Computed values

B3LYP-D4/C-PCM with 12 explicit outer waters run on aqueous [Ce(HO2)2(H2O)5]⁺, square antiprismatic, doublet, ligand bound by 2 O and 1 OH, protonated at O and coordinated O; ligand, in any protonation state: peroxide finished: average Ce–O(ligand) bond length = 2.382 angstrom, mean bond length from Ce to the ligand's OH = 2.650 Å, mean Ce–O(H2O) bond length = 2.621 angstrom, number of hydrogen bonds donated to outer-sphere water molecules = 11, number of H-bonds accepted from outer-shell waters = 8
B3LYP-D4/C-PCM with 12 explicit outer waters run on aqueous [Ce(HO2)(H2O)7]³⁺, capped square antiprismatic, singlet, ligand bound by 1 O and 1 OH, protonated at coordinated O; ligand, in any protonation state: peroxide finished: average Ce–O(ligand) bond length = 2.181 angstrom, mean bond length from Ce to the ligand's OH = 2.508 Å, mean Ce–O(H2O) bond length = 2.477 angstrom, number of hydrogen bonds donated to outer-sphere water molecules = 13, number of H-bonds accepted from outer-shell waters = 1
B3LYP-D4/C-PCM with 12 explicit outer waters run on [Ce(HO2)2(OH)(H2O)3] in water, capped trigonal prismatic, doublet, ligand bound by 2 O and 1 OH, protonated at O and coordinated O; ligand, in any protonation state: peroxide finished: average Ce–O(ligand) bond length = 2.439 angstrom, mean bond length from Ce to the ligand's OH = 2.573 Å, mean bond length ⟨Ce–OH⟩ = 2.342 angstrom, mean Ce–O(H2O) bond length = 2.610 angstrom, number of hydrogen bonds donated to outer-sphere water molecules = 8, number of H-bonds accepted from outer-shell waters = 8